## AgTlTe in P4/nmm, tetragonal
rMS-RPBEl results
effective mass of electrons: 0.16 m_0